Compound	System	Theory	Remark	E$_{ads}$ − E$_{ads}$(clean surface), positive if weaker [eV]
MoO$_2$I$_2$ on I-precovered Mo(321) (5.4 I/nm²)	surface cell area 1.11 nm²	optB88-vdW//rev-vdW-DF2	the same calculation in rev-vdW-DF2 missed its lab check on clean surfaces; the layer rearranges into a higher form than its reference, and a lower one may exist; it may split as it lands	3.10